DFT results

Calculations on the O atom (of those within 4 Å) whose 1s level changes most at an O vacancy (charge +2) in gallium zinc oxide (amorphous, 1 Ga per 1 Zn) with HSE06 on r²SCAN geometries (remark: such values missed their lab check; a learned potential made the glass; most sites include a lasting rearrangement of the glass) yield a mean abs(C_Q) of ¹⁷O over 36 sites of 4.65 MHz, a smallest absolute ¹⁷O quadrupole coupling constant C_Q among 36 sites of 1.43 MHz, a maximum magnitude of the ¹⁷O quadrupolar coupling constant C_Q over 36 sites of 6.87 MHz, a 1σ scatter of absolute ¹⁷O C_Q values over 36 sites of 1.55 MHz, an average magnitude of C_Q = e²qQ/h for ¹⁷O over the 12 sites with a bonding environment of 2 Ga and 1 Zn of 5.73 MHz and an average magnitude of C_Q = e²qQ/h for ¹⁷O over the 3 sites with a bonding environment of 2 Ga and 2 Zn of 3.58 MHz.
Calculations on a hydroxyl's O at interstitial H (charge -1; with two electrons trapped on metals) in gallium zinc oxide (amorphous, 2 Ga per 1 Zn) with HSE06 on r²SCAN geometries (remark: such values missed their lab check; a learned potential made the glass; some sites may ionize in a larger cell; some sites aren't minima in HSE06; most sites include a lasting rearrangement of the glass) yield an average magnitude of C_Q = e²qQ/h for ¹⁷O over the 10 sites with a bonding environment of 1 Ga and 2 Zn of 5.21 MHz.
With LAK on r²SCAN geometries, we obtain for a hydroxyl's O at an O vacancy holding two H (charge +2) in amorphous 1:2:1 indium-gallium-zinc oxide (remark: such values missed their lab check; a learned potential made the glass; some sites include a lasting rearrangement of the glass) a mean abs(C_Q) of ¹⁷O over 8 sites of 5.77 MHz, a smallest absolute ¹⁷O quadrupole coupling constant C_Q among 8 sites of 4.50 MHz, a maximum magnitude of the ¹⁷O quadrupolar coupling constant C_Q over 8 sites of 7.13 MHz and a 1σ scatter of absolute ¹⁷O C_Q values over 8 sites of 0.79 MHz.
With r2SCAN, we obtain for the O atom (of those within 4 Å) whose 1s level changes most at an O vacancy (charge 0) in gallium zinc oxide (amorphous, 5 Ga per 1 Zn) (remark: such values missed their lab check; a learned potential made the glass; some sites include a lasting rearrangement of the glass) a mean abs(C_Q) of ¹⁷O over 32 sites of 4.53 MHz, a smallest absolute ¹⁷O quadrupole coupling constant C_Q among 32 sites of 1.47 MHz, a maximum magnitude of the ¹⁷O quadrupolar coupling constant C_Q over 32 sites of 6.00 MHz, a 1σ scatter of absolute ¹⁷O C_Q values over 32 sites of 1.31 MHz, a mean magnitude of the nuclear quadrupole coupling constant C_Q of ¹⁷O over the 3 sites bonded to 2 Ga of 5.20 MHz and an average magnitude of C_Q = e²qQ/h for ¹⁷O over the 14 sites with a bonding environment of 2 Ga and 1 Zn of 4.99 MHz.